Calculated properties

| Crystal | Symmetry | System | Method | Remark | Result |
|---|---|---|---|---|---|
| HgPbSn2S3Se | No. 6 | - | SOGGA | - | cell volume per atom 23.8 Å^3/atom |
| CaGeBr4 | No. 12 | with the lattice vectors of CaGeCl4 | rVV10 | without LO-TO splitting | highest phonon wavenumber at q = 0 (without LO–TO splitting) 252 1/cm |
| Ba2AuCu | No. 38 | with the lattice vectors of Ca2AuCu | DFT (r2SCAN) | - | avg. NN distance r_NN 2.830 Å; avg. NN distance at the Ba site (7 neighbors) 3.134 Å |
| BaCu2AlS4 | I-42m | - | DFT (r2SCAN) | - | ΔH_f -1.14 eV atom⁻¹ |
| Ru5Cu | No. 189 | - | hybrid DFT (HSE06) | - | ΔH_f 0.18 eV atom⁻¹ |
| Zr2AuZn | No. 123 | - | DFT (r2SCAN) | without LO-TO splitting | highest phonon wavenumber at q = 0 (without LO–TO splitting) 182 1/cm |
| CaAl2SnO6 | R3 | - | DFT (r2SCAN) | - | ε_s 12.0 |
| NbRuNiAl | No. 119 | - | SevenNet-l3i5 (machine-learned potential) | - | cell volume per atom 14.3 Å^3/atom |
| BaPd3Au2 | No. 191 | - | DFT (r2SCAN) | - | electronic density of states near the Fermi level (within about 0.2 eV) 0.575 states/eV per atom; direction-averaged Drude plasma frequency 3.749 eV; bare in-plane plasma frequency ω_p,ab 2.934 eV; ω_p ∥ c 4.996 eV; directionally averaged resistivity–mean free path product 21.68 10⁻¹⁶ Ω m²; bulk resistivity × MFP, basal plane 27.60 10⁻¹⁶ Ω m² |
| Ti2Zn2InGa | No. 187 | - | DFT (PBEsol) | - | softest optical mode frequency at q = 0 (negative if unstable) 16.40 1/cm |
| Ti3NbPd2 | No. 123 | - | optB86b-vdW | - | electronic density of states near the Fermi level (within about 0.2 eV) 1.249 states/eV per atom |
| Y2ZnAlC | P4/mmm | - | hybrid DFT (HSE06) | - | cell volume per atom 19.4 Å^3/atom |
| Na2AcYTe2S2 | P2/m | - | DFT (r2SCAN) | doubtful | hole effective mass (harmonic mean over directions) 0.586 m0 |
| marcasite iron ditelluride | - | at 3 GPa | DFT (r2SCAN) | - | Hill shear modulus 86.14 GPa; isotropic Young's modulus in the Voigt–Reuss–Hill (VRH) scheme 205.8 GPa; Hill-averaged Poisson ratio 0.195; longitudinal sound velocity v_l (polycrystalline) 5.207 km s⁻¹; transverse acoustic velocity v_T in polycrystalline form 3.206 km s⁻¹ |
| CdHgZn3S5 | No. 160 | - | DFT (PBEsol) | doubtful | ε_s 11.3 |
| WMo2SSe5 | No. 8 | - | rVV10 | - | incompressibility 51 GPa |
| CsRbK4Te2H2 | No. 139 | ε_[110] = -4.5%, uniaxial | M08-SO | - | computed bandgap energy 4.61 eV |
| In7As2Sb5 | No. 160 | - | DFT (PBEsol) | without LO-TO splitting | highest phonon wavenumber at q = 0 (without LO–TO splitting) 204 1/cm |
| GdYIr3Ga | No. 160 | at 8 GPa | DFT (r2SCAN) | - | electronic density of states near the Fermi level (within about 0.2 eV) 0.500 states/eV per atom; near-E_F spin polarization 2.49 %; maximum local spin moment 7.097 μB |
| Ge5Si2C | No. 156 | ε_[11-20] = -1.5%, uniaxial | DFT (PBEsol) | without LO-TO splitting | highest phonon wavenumber at q = 0 (without LO–TO splitting) 729 1/cm |
| K2AuBr2Cl2 | Cmmm | - | hybrid DFT (HSE06) | - | cell volume per atom 32.9 Å^3/atom |
| beta-strontium carbodiimide | - | - | PET-OMAD-S (machine-learned potential) | - | incompressibility 60 GPa |
| ZnInAsSe | R3m | - | MACE-MPA-0 (machine-learned potential) | - | incompressibility 54 GPa |
| AuCu6Ge | No. 187 | - | MACE-MPA-0 (machine-learned potential) | - | ΔH_f -0.02 eV atom⁻¹ |